Simulation summary

## LaGd(PO4)2 (space group I-4m2)
r2SCAN results
average atomic basin volume of lanthanum from Bader analysis: 17.1 Å^3
average atomic basin volume of gadolinium from Bader analysis: 14.3 Å^3
average atomic basin volume of phosphorus from Bader analysis: 2.8 Å^3
average atomic basin volume of oxygen from Bader analysis: 15.0 Å^3

## Mg<sub>2</sub>ZrZn<sub>9</sub> (space group R-3m)
r2SCAN results
average atomic basin volume of magnesium from Bader analysis: 6.5 Å^3
average atomic basin volume of zirconium from Bader analysis: 17.2 Å^3
average atomic basin volume of zinc from Bader analysis: 17.5 Å^3

## Hf<sub>3</sub>Pd<sub>12</sub>Cu (space group P4/mmm)
r2SCAN results
average atomic basin volume of hafnium from Bader analysis: 12.3 Å^3
average atomic basin volume of palladium from Bader analysis: 16.5 Å^3
average atomic basin volume of copper from Bader analysis: 12.0 Å^3

## 1T-RhTe2 (space group P-3m1)
r2SCAN+rVV10 results
average atomic basin volume of rhodium from Bader analysis: 17.7 Å^3
average atomic basin volume of tellurium from Bader analysis: 27.1 Å^3

## Mg<sub>4</sub>Au<sub>5</sub>In (space group P4/mmm)
r2SCAN results
average atomic basin volume of magnesium from Bader analysis: 5.7 Å^3
average atomic basin volume of gold from Bader analysis: 27.9 Å^3
average atomic basin volume of indium from Bader analysis: 18.2 Å^3

## Ce<sub>2</sub>O<sub>2</sub>S (space group P-3m1)
r2SCAN results
average atomic basin volume of cerium from Bader analysis: 18.8 Å^3
average atomic basin volume of oxygen from Bader analysis: 14.7 Å^3
average atomic basin volume of sulfur from Bader analysis: 28.2 Å^3

## C<sub>12</sub>H<sub>11</sub>ClN<sub>4</sub>O<sub>2</sub>Pd (space group C2/m)
r2SCAN+rVV10 results
average atomic basin volume of palladium from Bader analysis: 17.5 Å^3
average atomic basin volume of carbon from Bader analysis: 9.8 Å^3
average atomic basin volume of oxygen from Bader analysis: 15.6 Å^3
average atomic basin volume of nitrogen from Bader analysis: 10.9 Å^3
average atomic basin volume of hydrogen from Bader analysis: 5.5 Å^3
average atomic basin volume of chlorine from Bader analysis: 36.6 Å^3

## CaNi<sub>2</sub>Zn<sub>10</sub> (space group Fmmm)
r2SCAN results
average atomic basin volume of calcium from Bader analysis: 13.1 Å^3
average atomic basin volume of nickel from Bader analysis: 13.4 Å^3
average atomic basin volume of zinc from Bader analysis: 15.0 Å^3

## Ti<sub>6</sub>AuSb<sub>2</sub> (space group P-62m)
r2SCAN results
average atomic basin volume of titanium from Bader analysis: 12.9 Å^3
average atomic basin volume of gold from Bader analysis: 28.1 Å^3
average atomic basin volume of antimony from Bader analysis: 30.0 Å^3

## K<sub>3</sub>RhO<sub>3</sub> (space group P-1)
r2SCAN results
average atomic basin volume of potassium from Bader analysis: 20.4 Å^3
average atomic basin volume of rhodium from Bader analysis: 23.8 Å^3
average atomic basin volume of oxygen from Bader analysis: 17.7 Å^3

## EuZnH<sub>4</sub> (space group Pnma)
r2SCAN results
average atomic basin volume of europium from Bader analysis: 19.4 Å^3
average atomic basin volume of zinc from Bader analysis: 14.3 Å^3
average atomic basin volume of hydrogen from Bader analysis: 8.2 Å^3

## MoFeP (space group Pnma)
r2SCAN results
average atomic basin volume of molybdenum from Bader analysis: 12.9 Å^3
average atomic basin volume of iron from Bader analysis: 9.8 Å^3
average atomic basin volume of phosphorus from Bader analysis: 13.2 Å^3

## La<sub>2</sub>Ru<sub>2</sub>Ga<sub>2</sub>C (space group C2/m)
r2SCAN results
average atomic basin volume of lanthanum from Bader analysis: 22.4 Å^3
average atomic basin volume of ruthenium from Bader analysis: 21.0 Å^3
average atomic basin volume of gallium from Bader analysis: 20.3 Å^3
average atomic basin volume of carbon from Bader analysis: 12.6 Å^3

## Ca<sub>2</sub>Pd<sub>5</sub>Au<sub>2</sub>In (space group P4/mbm)
r2SCAN results
average atomic basin volume of calcium from Bader analysis: 13.0 Å^3
average atomic basin volume of palladium from Bader analysis: 20.6 Å^3
average atomic basin volume of gold from Bader analysis: 20.8 Å^3
average atomic basin volume of indium from Bader analysis: 19.1 Å^3

## C3H4LiN7O (space group P-1)
r2SCAN+rVV10 results
average atomic basin volume of lithium from Bader analysis: 3.2 Å^3
average atomic basin volume of carbon from Bader analysis: 7.2 Å^3
average atomic basin volume of oxygen from Bader analysis: 20.1 Å^3
average atomic basin volume of nitrogen from Bader analysis: 13.5 Å^3
average atomic basin volume of hydrogen from Bader analysis: 3.3 Å^3

## Ac<sub>2</sub>AsO<sub>2</sub> (space group P-1)
r2SCAN results
average atomic basin volume of actinium from Bader analysis: 24.1 Å^3
average atomic basin volume of arsenic from Bader analysis: 34.7 Å^3
average atomic basin volume of oxygen from Bader analysis: 15.5 Å^3